Simulation summary

Calculations on AlInPSb in P-4m2, no. 115 (uniaxially strained by -1% along [100]) with SevenNet-l3i5 (machine-learned potential) yield an atomic volume of 28.1 Å³/atom. With MACE-MPA-0+D3(BJ) (machine-learned potential), we obtain for La5ScO9 in P3m1 an atomic volume of 15.3 Å³/atom. With GFN1-xTB (tight binding), we obtain for Pb2SeTe in R-3m (at 1 GPa) an atomic volume of 27.6 Å³/atom. Calculations on GeMg4O8Si in P3m1, no. 156 (biaxially strained by +1.5% in the (0001) plane) with LDA yield an atomic volume of 10.7 Å³/atom.